Simulation summary

According to r2SCAN+rVV10, the reaction Si-O + H2S → Si-SH + H-O of one molecule with one Si-O bond in amorphous SiO2 (at one 1.62 Å bond picked as typical, with the attacked Si bonded to 4 O, and the leaving O to 2 Si at an angle of 128° to the bond) (remark: this method missed its lab check on reaction energies; a learned potential made the glass) has a G(products) − G(reactants) at 25 °C with each gas at 1 bar of 1.98 eV, a G(products) − G(reactants) at 400 °C with each gas at 1 bar of 2.61 eV and a G(products) − G(reactants) at 900 °C with each gas at 1 bar of 3.40 eV.
At the PBE0-D3(BJ)//ωB97X-D3(BJ) level, the EI fragmentation AsH2(SiH3) + e⁻ → [SiH3]⁺ + AsH2 + 2e⁻ (gas phase) (remark: not checked against measurements) shows a thermochemical threshold E_th(0 K) of 10.95 eV.
At the CCSD(T)//PBE0-D3(BJ) level, the gas-phase reaction CoCl2 + H2 → CoHCl + HCl (remark: not checked against measurements; the saddle lies below the separated products; the program warned about an electronic state; oxidative addition wasn't searched) shows an enthalpy of activation at 298 K (one step, relative to separated reactants) of 132.5 kJ mol⁻¹.
According to r2SCAN-D4//ωB97X-D3(BJ), the gas-phase proton-transfer reaction Rh(CH2CHCH2)(CO)2 + N2H4 → Rh(NH2NH)(CO)2 + CH3CHCH2 (remark: the same calculation in ωB97M-V missed its lab check on transition metals' reaction enthalpies) has a heat of reaction ΔH at 298 K of 9.7 kJ mol⁻¹.
At the RPBE//rev-vdW-DF2 level, CCC* → C2* + C* on Si-terminated CoSi2(111) (remark: the surface itself rearranges) shows an activation energy from the adsorbed reactant of 0.92 eV.
According to harmonic transition-state theory on rev-vdW-DF2, the SiH3CH2CHCH2* → SiH2CH2CHCH2* + H* step on the Ni-terminated δ-Ni2Si(100) slab (axes b < a < c) (remark: this method missed its lab check on barriers; it probably has a faster way to split) has a decadic logarithm of the forward rate coefficient in s⁻¹ at 200 °C of 13.0, a decadic logarithm of the forward rate coefficient in s⁻¹ at 300 °C of 13.1, a decadic logarithm of the forward rate coefficient in s⁻¹ at 400 °C of 13.1, a log10 k_b (s⁻¹ per site, unit coverages) at 300 °C of 10.7 and a log10 of the reactive uptake coefficient per gas-surface collision at T = 300 °C of 0.0.
At the r2SCAN+rVV10 level, substitutional Sc on the Mo site in freestanding 2H-MoS2 monolayer (remark: such values missed their lab check) shows a charge-state transition level (-/2-) referenced to the VBM of 1.86 eV, a charge-state transition level (-/2-) under the CBM of -0.09 eV and an absolute (-1/-2) transition level (vacuum level = 0) of -4.30 eV.
According to LAK on r2SCAN geometries, an O atom (bonded to 2 In, 1 Ga and 1 Zn; to 1 In, 1 Ga and 2 Zn without the defect; 2.23 Å from the defect) at an O vacancy holding one H (charge -1; as H on metal; the missing O was bonded to 1 In, 1 Ga and 2 Zn; nearest metals Ga at 1.5 Å, In at 1.9 Å, Zn at 2.2 Å, In at 3.0 Å and In at 3.6 Å) in amorphous 2:1:2 indium-gallium-zinc oxide (remark: such values missed their lab check; a learned potential made the glass; metals trap two of the electrons, and in HSE06 such forms are almost never as stable as charge +1) has an oxygen-17 quadrupolar coupling C_Q of 2.30 MHz.
At the r2SCAN level, an O atom (bonded to 3 In and 1 Ga; 2.92 Å from the defect) at an O vacancy holding one H (charge -1; as H on metal; the missing O was bonded to 2 In and 1 Ga; nearest metals Ga at 1.5 Å, In at 1.7 Å, In at 2.3 Å, Ga at 3.8 Å and In at 3.9 Å) in amorphous 2:1:1 indium-gallium-zinc oxide (remark: not checked against measurements; a learned potential made the glass; metals trap two of the electrons, and in HSE06 such forms are almost never as stable as charge +1; without the cell's charged background, about 0.2 eV higher per unit of positive charge; with the core hole its sign may differ) shows an initial-state contribution to the O 1s binding energy shift from the average over O atoms in the defect-free film of 0.15 eV and an initial-state oxygen 1s core-electron binding energy minus that of the same atom without the defect of -0.24 eV.
According to ωB97X-D3(BJ), gaseous SnF2⁻ (doublet, anion of: tin difluoride) has an E_ZPE of 0.070 eV.
According to transition-state theory on optB88-vdW//r2SCAN+rVV10, the reaction Ge-H* + SiH4 → Ge-SiH3* + H2 on H-covered Si0.5Ge0.5(100)-(2×1) in which both atoms of every dimer carry one H each (1.22 nm² surface unit cell, gas-phase pressure of 10 Pa) (remark: not checked against measurements; one random arrangement of the alloy) has a log10 k_des (k_des in s⁻¹) for the gaseous product at 250 °C of 12.5.
At the r2SCAN level, the Al_Cu + N_i defect complex in Cu (copper) (Fm-3m, cubic) (108-site supercell, pair separation 3.23 Å, 3 common host neighbors, N coordinated by 6 Cu) shows an excess relaxation volume of the pair over the two separated defects combined of 0.1 Å3, a greatest distance moved by a host atom of 0.15 angstrom, a Bader charge on Al of 1.72 e, a minimum Al-Cu distance of 2.50 angstrom, an off-centre shift of aluminum relative to its lattice site of 0.08 angstrom and a Bader charge on N of -1.21 e.
At the ωB97X-D3(BJ) level, the product complex of the gas-phase silylation Ir(Me-amd)(CO)2 + SiH4 → Ir(SiH3)(CO)2 + HMe-amd (singlet; HMe-amd: N,N'-dimethylacetamidine, Me-amd: N,N'-dimethylacetamidinate) shows an iridium–nitrogen distance for the bond that the reaction cleaves of 2.12 angstrom, an Ir–N Mayer BO (bond cleaved in the reaction) of 0.44, a hydrogen–silicon distance for the bond that the reaction cleaves of 3.19 angstrom, a H–Si Mayer BO (bond cleaved in the reaction) of 0.00, an Ir-Si bond distance (bond that forms during the reaction) of 2.42 angstrom and a Mayer bond order of the Ir–Si bond formed in the reaction of 0.84.
At the r2SCAN level, the P-H pair (P_Si–H_i) in beta-silicon nitride (P63/m, hexagonal) (charge -2, C1 symmetry, local vibrational mode: the highest of 2, mainly a stretch of N-H) shows a deuterium isotopic shift Δν in the harmonic approximation (D substituted for the defect H) of -893.3 cm^-1, a harmonic isotopic frequency ratio ω_H/ω_D (D substituted for the H atom of the defect) of 1.368 and a Δω_harm (¹⁴N → ¹⁵N at an N site 1.02 Å from the defect H) of -7.3 cm^-1.
At the ωB97M-V//ωB97X-D3(BJ) level, gaseous ClF3 (name: chlorine trifluoride) (remark: not checked against measurements) shows a vertical IE of 12.80 eV, an adiabatic ionization potential of 12.38 eV, a vertical electron affinity of 1.08 eV and an adiabatic electron affinity of 3.47 eV.
According to PBE0-D3(BJ)//ωB97X-D3(BJ), gas-phase CHCl2Br fragmenting into CHCl2 and atomic bromine (remark: not checked against measurements) has a bond dissociation energy at 0 K of 2.42 eV.
At the r2SCAN level, an O atom (bonded to 2 In, 1 Ga and 1 Zn at 1.90 to 2.24 Å) in amorphous InGaZnO4 (defect-free, quenched sample 5) (remark: such values missed their lab check; a learned potential made the glass; the sign means little, as η is near 1) shows an oxygen-17 quadrupolar coupling C_Q of -1.72 MHz and an electric field gradient asymmetry parameter of 0.95.
At the transition-state theory on CCSD(T)//PBE0-D3(BJ) level, the gas-phase reaction SbH2(OtBu) → SbH + tBuOH (remark: not checked against measurements; the products need a change of spin) shows a log10 of the first-order rate coefficient at the high-pressure limit, in s⁻¹, at 200 °C of -7.6, a log10 of the first-order rate coefficient at the high-pressure limit, in s⁻¹, at 300 °C of -3.9 and a log10 of the first-order rate coefficient at the high-pressure limit, in s⁻¹, at 400 °C of -1.3.
According to rev-vdW-DF2, adsorbed methanol on the bare (111) surface of platinum (coverage 0.94 × 10¹⁴ cm⁻², molecular state) has a length of the shortest adsorbate-to-surface O-Pt bond of 2.32 angstrom.
According to r2SCAN, Rh3Te4 (C2/m, monoclinic) (r2SCAN-relaxed structure, b < c < a) has a product of bulk resistivity and electron mean free path ρ_0λ (constant λ, conductivity averaged over directions) of 21.0 ×10⁻¹⁶ Ω m².
At the transition-state theory on rev-vdW-DF2//r2SCAN+rVV10 level, the reaction SiCl4(g) → SiCl3* + Cl* (dissociative adsorption; SiCl3 goes to the C atom and Cl to the Si atom) at an atom of a step's edge and the lower terrace's nearest (bare C and bare Si) on otherwise hydrogen-terminated 4H-SiC(0001) surface with steps one bilayer high (surface cell area 2.62 nm²) (remark: r2SCAN+rVV10 missed its lab check on barriers) shows a log10 r (r in s⁻¹ per free site), from the gas phase at 1 Torr and 1100 °C of 2.3, a log10 r (r in s⁻¹ per free site), from the gas phase at 1 Torr and 1350 °C of 2.2 and a log10 r (r in s⁻¹ per free site), from the gas phase at 1 Torr and 1600 °C of 2.2.
According to ωB97X-D3(BJ), gaseous MoO2Br2 (name: dibromodioxomolybdenum) has a Mo–O distance (center to ligand) of 1.656 angstrom, a Mo–Br distance (center to ligand) of 2.385 angstrom, an angle between two Mo–Br bonds of 111 degrees, a smallest Br–Mo–O bond angle of 109 degrees, a largest ∠Br–Mo–O of 110 degrees and an angle between two Mo–O bonds of 107 degrees.
According to rev-vdW-DF2, an ordered monolayer of the amine C18H39N (R-NH2 → RNH2*, R = octadecyl) on bare m-ZrO2(-111) surface (grafting density 4.51 molecules/nm², 2 per simulation cell) (remark: this kind of calculation missed its lab check) has a coating thickness t (highest atom of the surface before coating to highest atom of the monolayer, H ignored) of 18.7 angstrom.
According to r2SCAN, fluorine interstitial (F_i) in a-In-Ga-Zn-O with In:Ga:Zn = 3:1:2 (net charge -1, twofold-coordinated fluoride, Zn–F = 2.06 Å, In–F = 2.11 Å) (remark: a learned potential made the glass) has a harmonic wavenumber of the highest localised defect vibration (host immobilised) of 367 cm^-1 and a Bader effective charge of that F of -0.79 e.
At the ωB97M-V//PBE0-D3(BJ) level, the gas-phase reaction NCl2 → NCl + Cl (remark: not checked against measurements) shows a bond dissociation enthalpy (BDE) at 298 K of 193.1 kJ mol⁻¹, a ΔG (298 K, 1 bar) of 158 kJ mol⁻¹, a ΔG (500 K, 1 bar) of 134 kJ mol⁻¹ and a ΔG (700 K, 1 bar) of 110 kJ mol⁻¹.
At the rev-vdW-DF2 level, the Ni/Si-terminated NiSi(010) surface with an adsorbed CO layer (lattice constants b < a < c) (1.16 nm² surface supercell) shows a work function Φ at 0.9 nm⁻² of 5.08 eV, an average Bader charge per adsorbate at a coverage of 0.9 nm⁻² of -0.19 e, a work function Φ at 3.5 nm⁻² of 5.28 eV, an average Bader charge per adsorbate at a coverage of 3.5 nm⁻² of -0.55 e, a work function Φ at 5.2 nm⁻² of 5.33 eV and an average Bader charge per adsorbate at a coverage of 5.2 nm⁻² of -0.43 e.
At the HSE06 level, wurtzite-structure AlN containing 4.17 at.% strontium and 4.17 at.% tin relative to total cations (zero pressure, one Al44Sr2Sn2N48 SQS) (remark: not checked against measurements) shows a lattice parameter a of 3.155 angstrom and a unit-cell edge c of 5.041 angstrom.
At the ωB97M-V//ωB97X-D3(BJ) level, the gas-phase dissociative ionization e⁻ + CHI3 → CI3⁺ + H + 2 e⁻ shows a thermochemical threshold E_th(0 K) of 11.43 eV.
At the LAK on r2SCAN geometries level, an O atom (bonded to 3 In and 1 Zn; 3.28 Å from the defect) at interstitial H (charge +1; as a hydroxyl; nearest metals In at 2.5 Å, In at 2.6 Å, In at 2.7 Å, In at 2.9 Å and In at 3.1 Å) in amorphous 10:1:1 indium-gallium-zinc oxide (remark: such values missed their lab check; a learned potential made the glass; includes a lasting rearrangement of the glass) shows an oxygen-17 quadrupolar coupling C_Q of 2.90 MHz.
According to r2SCAN+rVV10, (cyclopentadienyl)tris(dimethylamido)hafnium adsorbed on a full inhibitor layer of butanoic acid (bound by nPrCOOH → C4H7O2* + ½ H2; 6.3 per nm²) on clean Ru(0001) surface (1.57 nm² surface unit cell) (remark: not checked against measurements) has an adsorption energy of the intact molecule, negative when bound of -0.62 eV.
At the r2SCAN+rVV10 level, tetragonal (P42/nmc) HfO2 with Mg on 6.25% of the cation sites and Ta on 12.5% of the cation sites (stress-free, one quasi-random Hf26Ta4Mg2O64 cell) (remark: this method missed its lab check; the tetragonal cell is distorted, and is tetragonal only on average; functionals disagree widely) shows a mean static relative permittivity at constant strain of 46.1, a minimum principal value of the static relative permittivity tensor at fixed strain of 18.5, an intermediate principal static κ at fixed strain of 45.4 and a largest principal static dielectric constant at fixed strain of 74.5.
At the PBE0-D3(BJ)/SMD//B3LYP-D4 with no outer waters level, the aqueous conversion of [Zn(C2H4O7P2)(H2O)3]²⁻ (distorted trigonal bipyramidal, singlet, ligand bound by 2 phosphoryl O, protonated at alcohol O) to [Zn(C2H5O7P2)(OH)(H2O)2]²⁻ (tetrahedral, singlet, ligand bound by 1 phosphoryl O, protonated at alcohol O and phosphoryl O) (balanced by liquid water; ligand, in any protonation state: 1-hydroxyethane-1,1-diphosphonate) (remark: not checked against measurements) shows a standard Gibbs energy change (ΔG°, 25 °C) of 3.3 kJ mol⁻¹.